First-principles data

optB86b-vdW predicts that monoclinic MnGeS4 in C2/m (remark: doubtful: it includes the strain energy of another functional's geometry) has an E_f of -0.54 eV/atom.